Calculated properties

| Formula | Symmetry | Method | Remark | Mixing enthalpy with respect to Amm2 BaSrTi2O6 and Amm2 BaSrZr2O6 [meV/atom] |
|---|---|---|---|---|
| monoclinic TiZrSrBaO6 | Pm, monoclinic | AM05 | doubtful: the cell and its end members may not have kept one structure | 16.15 |